First-principles data

Ta2C (P-3m1), Sb on Ta's site, rich limits set by the pure elements or spontaneous vacancies, ignoring other compounds; optB86b-vdW on r2SCAN geometries (remark: not checked against measurements); defect formation energy of dissolved Sb, Ta-rich chemical potentials, bulk Sb reference 3.91 eV; defect formation energy of dissolved Sb, C-rich chemical potentials, bulk Sb reference 2.91 eV
interstitial H near the interface of amorphous Y2O3 on amorphous SiO2, 2.0 Å into the amorphous SiO2 from interface 1, bonded to 1 O at charge +1, bonded to 1 Si at charge -1; HSE06 hybrid DFT (remark: one site in one model; a metastable level; includes a wider rearrangement of the stack; the H stays a proton, with its electrons on the stack's own atoms; not converged with the cell's size; this method missed its lab check); E$_{t}$ − E$_{v}$ (0/-1), a-Y$_{2}$O$_{3}$ 1.47 eV; conduction band minimum of amorphous Y$_{2}$O$_{3}$ minus the (0/-1) charge transition level 3.69 eV; E$_{t}$ − E$_{v}$ (0/-1), a-SiO$_{2}$ 2.88 eV; conduction band minimum of amorphous SiO$_{2}$ minus the (0/-1) charge transition level 4.59 eV
pristine gold (111) substrate, Cl atom (bonded to 3 Au of the surface) of the adsorbed product of the step SiH2Cl2 → SiH2Cl* + Cl*, surface coverage 0.86 nm⁻²; r2SCAN+rVV10 (remark: the real surface's full reconstruction is left out; the product may have lower forms); min. Cl-Au bond length (to surface) 2.63 Å; d$_{max}$(Cl–Au) to the surface 2.64 Å; height z (z = 0 at the top heavy atom of the adsorbate-free surface) 1.9 Å
the reaction Ru(Me-amd)2(CO)2* → Ru(Me-amd)2(CO)* + CO* on Ru(10-15) precovered with 5.9 Al per nm², 1.69 nm² cell, Me-amd: N,N'-dimethylacetamidinate; rev-vdW-DF2 (remark: this method missed its lab check on clean surfaces' barriers; only an estimate, as no saddle converged; it binds differently on the clean surface; further bonds break past the saddle); coverage-induced shift of the transition-state energy from its clean-surface value, both relative to the gas phase 1.45 eV
reaction MoCp(CO)2(NO)* → MoCp(CO)(NO)* + CO* on Mo(110) precovered with 9.1 CO per nm², surface cell area 1.75 nm²; optB88-vdW//rev-vdW-DF2 (remark: the same calculation in rev-vdW-DF2 missed its lab check on clean surfaces' barriers; the barrier may be too high, as the path starts above the reactants' lowest state); coverage-induced shift of the transition-state energy from its clean-surface value, both relative to the gas phase 2.09 eV
amorphous multicomponent oxide with In, Ga and Zn cations in a mole ratio of 2:1:2, O atom (bonded to 1 In and 2 Ga at 1.83 to 2.15 Å), quenched structure 7, no defects; r2SCAN meta-GGA (remark: such values missed their lab check; a learned potential made the glass); ¹⁷O NMR quadrupolar coupling parameter C_Q 4.86 MHz; asymmetry parameter η of the electric field gradient tensor 0.75
wurtzite AlN, beryllium substitutional on aluminum next to a scandium substitutional on aluminum, charge +1, spin 1, about C1 symmetry, nucleus: Al with 4 N at 1.86 to 1.89 Å, 1.89 Å from the atom with the most spin; PBEsol on HSE06 geometries (remark: not a gapped ground state in this method; the isotropic part lacks core polarization); a$_{iso}$(²⁷Al) -10.3 MHz; axial part b of the aluminum-27 hyperfine interaction (A∥ = A$_{iso}$ + 2b) 0.34 MHz
Zn3 cluster adsorbed on clean ZrN(100), most stable cluster geometry obtained, surface reaction not included; DFT (PBEsol) (remark: the same calculation in r2SCAN+rVV10 missed its lab check; the program warned about an electronic state); energy to remove one atom from the cluster as an isolated adatom 0.44 eV